Calculated properties

Compound & Space group & System & Functional & Remark & Result \\
\hline
amorphous multicomponent oxide with In, Ga and Zn cations in a mole ratio of 4:1:1 & - & O atom (of a hydroxyl; neighbours In at 2.28 Å (which has 6 O), In at 2.41 Å (6 O), In at 2.48 Å (6 O); H at 0.965 Å; 0.97 Å from the defect) at interstitial H (charge +1; as a hydroxyl; nearest metals In at 2.7 Å, Zn at 2.7 Å, Zn at 2.8 Å, In at 2.8 Å and In at 2.9 Å), 1 eV broadening, energy scale calibrated to ZnO's measured peak & r2SCAN with a full core hole & such values missed their lab check; a learned potential made the glass & O K-edge absorption threshold (taken at a cross-section of 0.25 Mb) 532.62 eV; O K-edge absorption centroid position in the 528–548 eV window 538.73 eV; O K-edge NEXAFS peak position (1st of 3) 534.5 eV; energy position of oxygen K-edge XANES peak 2 of 3 536.0 eV; oxygen K-edge NEXAFS peak position (3rd peak out of 3) 547.3 eV \\
gaseous Ir(allyl) & - & name: (allyl)iridium & G0W0@ωB97X-D3(BJ)//ωB97X-D3(BJ) & not checked against measurements & BE of occupied level 1 (levels counted from the highest, degeneracies grouped) 6.9 eV; BE of occupied level 2 (levels counted from the highest, degeneracies grouped) 7.1 eV; BE of occupied level 3 (levels counted from the highest, degeneracies grouped) 7.7 eV; BE of occupied level 4 (levels counted from the highest, degeneracies grouped) 8.6 eV; BE of occupied level 5 (levels counted from the highest, degeneracies grouped) 10.2 eV; BE of occupied level 6 (levels counted from the highest, degeneracies grouped) 11.1 eV \\
a Si vacancy with added H near the interface of Si3N4 on Si(001) & - & 3.8 Å into the Si from interface 1 & hybrid DFT (HSE06) & one site in one model; the defect moves or rebonds away from this site; includes a wider rearrangement of the stack; the carrier is trapped on other atoms nearby; the passivant doesn't stay bonded at the defect; not checked against measurements & binding energy with respect to the hydrogen interstitial 8.5 Å deep in the silicon (positive when bound) for a Fermi level in the middle of the silicon band gap 1.61 eV \\
free-standing wurtzite (P6_3mc) GaN(10-10) slab with 6 cation layers & - & 2×1 cell, bare & r2SCAN+rVV10 & the same calculation in HSE06 missed its lab check; the k-mesh can miss a band edge & average bulk-referenced IP of the two surfaces 6.05 eV \\
bare Al(111) & - & ordered monolayer of the thiol C7H8S (R-SH → RS* + ½ H2, R = benzyl) & rev-vdW-DF2 & not checked against measurements; a thicker slab binds a little more weakly; a small difference, which magnifies errors & grafting energy per additional molecule between grafting densities of 3.63 and 4.15 nm⁻² (negative = favourable) -1.4 eV; grafting energy per additional molecule between grafting densities of 4.15 and 4.84 nm⁻² (negative = favourable) -1.4 eV \\
a-InZnO (In:Zn = 1:1) & - & In atom (neighbours O at 2.07, 2.11, 2.17 and 2.22 Å; H at 1.88 Å; nearest metal Zn at 3.01 Å; 1.88 Å from the defect) at interstitial H (charge -1; as H on metal; nearest metals In at 1.9 Å, Zn at 2.0 Å, In at 2.2 Å, In at 3.0 Å and In at 3.4 Å) & DFT (r2SCAN) & such values missed their lab check, which had only other elements; a learned potential made the glass; usually not the lowest form at this charge; includes a lasting rearrangement of the glass & ¹¹⁵In quadrupole coupling C_Q (eQV_zz/h) 243 MHz; electric field gradient asymmetry parameter 0.45 \\
Ga_Si near the Si$_3$N$_4$/Al$_{0.25}$Ga$_{0.75}$N polar-face interfaces & - & 4.0 Å into the amorphous Si3N4 from interface 1, the metal face, (0001), of Al0.25Ga0.75N against Si3N4, at a site bonded to 4 N, Fermi level at the VBM of Al0.25Ga0.75N, against α-Ga and Si & hybrid DFT (HSE06) & one site in one model; a hybrid's energy for a metal is a doubtful reference; not checked against measurements & formation energy for a defect charge of 0 4.12 eV; formation energy for a defect charge of -1 5.11 eV \\
A-type La$_2$O$_3$ & - & oxygen interstitial neighboring substitutional aluminum on the lanthanum site (O$_{i}$–Al$_{La}$), charge +1, spin 1/2, about C1 symmetry, nucleus: La with 8 O at 2.31 to 2.97 Å, 2.97 Å from the atom with the most spin & DD-PBE0 on HSE06 geometries & the isotropic part lacks core polarization & isotropic part of the ¹³⁹La hyperfine tensor -11.4 MHz; axial component T of the ¹³⁹La A-tensor (A∥ = a$_{iso}$ + 2T) -1.78 MHz \\
gas-phase oxidative addition of Si$_2$H$_6$ to Mo(CH$_2$CHCHCH$_2$)$_2$ to form Mo(CH$_2$CHCHCH$_2$)$_2$(SiH$_3$)$_2$ & - & - & ωB97M-V//ωB97X-D3(BJ) & this method missed its lab check on transition metals' reaction enthalpies; a species has a lower, rearranged form; the bond is only partly broken in the product & enthalpy of reaction at 298 K -157.2 kJ mol⁻¹; reaction Gibbs free energy (T = 100 °C, p = 1 bar) -79.1 kJ mol⁻¹; reaction Gibbs free energy (T = 200 °C, p = 1 bar) -57.8 kJ mol⁻¹; reaction Gibbs free energy (T = 300 °C, p = 1 bar) -36.5 kJ mol⁻¹; reaction Gibbs free energy (T = 400 °C, p = 1 bar) -15.3 kJ mol⁻¹ \\
a-InGaO (In:Ga = 3:1) & - & In atom (bonded to 6 O; 3.30 Å from the defect) at an O vacancy (charge +2; the missing O was bonded to 3 In and 1 Ga; nearest metals In at 1.9 Å, In at 2.2 Å, Ga at 2.4 Å, In at 2.6 Å and In at 3.3 Å) & HSE06 on r2SCAN geometries & such values missed their lab check, which had only other elements; a learned potential made the glass & ¹¹⁵In quadrupole coupling C_Q (eQV_zz/h) 314 MHz \\
bilayer of GaSe-type GaInS2 (S-In-Ga-S from the bottom) on PtSe2 in AbC BaaB stacking & - & sites lettered from the bottom, anions in capitals, strained to a common lattice & HSE06-D3(BJ) on r2SCAN+rVV10 geometries & not checked against measurements; sensitive to the layer spacing, which this method didn't relax & energy relative to AbC AccA stacking 4.61 meV per unit cell \\
AB-type thermal ALD of Cu on Cu(111) (A = [CuCl]3, B = O$_2$) & - & doses: 10 Pa for 2 s then 100 Pa for 10 s, with 5 s purges & a mean-field microkinetic model on r2SCAN+rVV10//rev-vdW-DF2 (worse than guessing on published processes) & this model missed its lab check; the growth of metal is probably false, as such processes give oxides; growth may be false or begin too cold, as the functionals may put it too far downhill; saturation is unsure, as dense layers rebuild the surface; no growth of Cu & net Cu GPC at 100 °C 0.00 atoms/nm² \\
monoclinic HfO2 & P21/c & Y on Hf's site next to Zr on Hf's site, charge +1, spin 1, about C1 symmetry, nucleus: Y with 7 O at 2.16 to 2.37 Å, part of the defect, 2.37 Å from the atom with the most spin & PBEsol on HSE06 geometries & - & spin-up minus spin-down electron count in the atom's Voronoi cell -0.004 electrons \\
interstitial O near the interface of amorphous SiO2 on amorphous InGaZnO4 (model 2) & - & 6.3 Å into the amorphous InGaZnO4 from interface 2, bonded to 1 Ga + 1 In + 1 Zn at charge +2, bonded to 1 Ga + 1 In + 1 Zn at charge -2 & hybrid DFT (HSE06) & one site in one model; the defect moves or rebonds away from this site; its depth differs with its charge; this method missed its lab check & Fermi-contact term A$_{iso}$ for O-17, atom of highest spin density, q = -1 -41.6 MHz \\
gaseous Ta(CH3N(CH3)NH)((CH3)3CN)(N(CH3)2)2 & - & - & ωB97X-D3(BJ) & - & dipole moment 3.26 D \\
cuprite Cu$_2$O & - & substitutional chlorine on the oxygen site (ClO), net spin 1 μB at charge 0 and 0 μB at charge -1, in a metastable form at charge -1 & hybrid DFT (HSE06) & it has rearranged away from the named sites; one charge is never the lowest (negative U); such values missed their lab check & lattice relaxation energy in charge state 0, starting from the relaxed structure of charge state -1 0.26 eV; Huang–Rhys factor on the q = 0 potential energy surface, starting from the q = -1 structure 18; effective harmonic phonon energy of the q = 0 potential energy curve in the 0/-1 configuration coordinate diagram 13 meV; lattice relaxation energy in charge state -1, starting from the relaxed structure of charge state 0 0.24 eV; Huang–Rhys factor on the q = -1 potential energy surface, starting from the q = 0 structure 20; effective harmonic phonon energy of the q = -1 potential energy curve in the 0/-1 configuration coordinate diagram 11 meV \\